At the DFT-PBEsol level, the band of the bend of SiH bonded to three Si (2 modes per cell) at the reacting site before the step Si-H* + AlMe3 → Si-AlMe2* + CH4 on hydrogen-terminated silicon (100)-(2×1) with one hydrogen atom at each end of every dimer (1.2 nm² cell) (remark: not checked against measurements) shows an infrared intensity (per cell, field normal to the surface) of 0.1 km/mol.
At the DFT-PBEsol level, the band of the Si-O stretch of OH bonded to La and Si (mixed with the Si-O stretch of OH bonded to Si; one mode per cell) at the reacting site before the step La-O-H* + HfCl4 → La-O-HfCl3* + HCl (earlier: LaCp3 binds at O-H and loses Cp as CpH, then H2O replaces the grafted group's Cp with OH, releasing CpH (twice)) on α-cristobalite SiO2(101) with a single-silanol density of 4.9 nm⁻² (1.6 nm² cell) (remark: not checked against measurements; other bonds also changed, which the equation doesn't show) shows an infrared intensity (per cell, field normal to the surface) of 7.1 km/mol.
At the rev-vdW-DF2 level, the band of the symmetric C-H stretch of CH2 bonded to C and Zn (one mode per cell) at the reacting site after the step O-H* + ZnEt2 → O-ZnEt* + C2H6 on amorphous InGaZnO4 with 6.9 OH/nm² (1.2 nm² cell) (remark: not checked against measurements; one small patch, and a learned potential made the glass; the product may have lower forms) shows an infrared intensity (per cell, field normal to the surface) of 6.6 km/mol.
At the r2SCAN+rVV10 level, the band of the rock of CH3 bonded to Si (mixed with the antisymmetric Si-N stretch of N bonded to three Si; skeletal bend at Si bonded to three C and N; the 2nd highest in wavenumber of 4 such; one mode per cell) at the reacting site after the step N-H* + SiMe3(NMe2) → N-SiMe3* + HNMe2 on Si3N4 (amorphous, surface NH2: 4.3 nm⁻², surface NH: 4.3 nm⁻²) (1.2 nm² cell) (remark: not checked against measurements; one small patch, and a learned potential made the glass; the product may have lower forms) shows an infrared intensity (per cell, field normal to the surface) of 0.8 km/mol.